Crystal	Space group	Theory	Density of states N(E) averaged over approximately E_F ± 0.4 eV [states/eV per atom]
tungsten silicide (W2Si)	I4/mcm	HSE06 hybrid DFT	0.460
Ca-Zn-Al compound CaZnAl	C2/m	r²SCAN+rVV10	0.426